{"compound": "first intermediate in the aqueous cleavage of the B-O bond of B(OH)2-OSi(OH)3 (a cluster model of borosilicate glass) by water", "system": "6 further explicit waters, in pure water, associative path; at this point: adduct", "method": "ωB97M-V/SMD//B3LYP-D4", "WBI(B–O_leaving)": 0.80, "charge of the central B in Knizia's intrinsic atomic orbital scheme [e]": 0.89, "net atomic charge of the leaving O from IAO population analysis [e]": -0.90}